tetragonal LaRhCuGaSn (space group P4/nmm); r2SCAN meta-GGA; imaginary dielectric function ε2 (interband only) at 0.5 eV 38; imaginary dielectric function ε2 (interband only) at 0.75 eV 35; imaginary dielectric function ε2 (interband only) at 1 eV 41; imaginary dielectric function ε2 (interband only) at 1.25 eV 29; imaginary dielectric function ε2 (interband only) at 1.5 eV 24; imaginary dielectric function ε2 (interband only) at 2 eV 19
Zr4Cu2S (space group C2/m); r2SCAN meta-GGA; imaginary dielectric function ε2 (interband only) at 0.5 eV 72; imaginary dielectric function ε2 (interband only) at 0.75 eV 45; imaginary dielectric function ε2 (interband only) at 1 eV 38; imaginary dielectric function ε2 (interband only) at 1.25 eV 27; imaginary dielectric function ε2 (interband only) at 1.5 eV 23; imaginary dielectric function ε2 (interband only) at 2 eV 16
tetragonal Cu₉Al₂Ge (space group P4/mmm); r2SCAN meta-GGA; imaginary dielectric function ε2 (interband only) at 3 eV 9.5; imaginary dielectric function ε2 (interband only) at 5 eV 6.8
orthorhombic Y₃Au₂Zn₂Si₄ (space group Immm); r2SCAN meta-GGA; imaginary dielectric function ε2 (interband only) at 0.5 eV 39; imaginary dielectric function ε2 (interband only) at 0.75 eV 30; imaginary dielectric function ε2 (interband only) at 1 eV 22; imaginary dielectric function ε2 (interband only) at 1.25 eV 18; imaginary dielectric function ε2 (interband only) at 1.5 eV 17; imaginary dielectric function ε2 (interband only) at 2 eV 17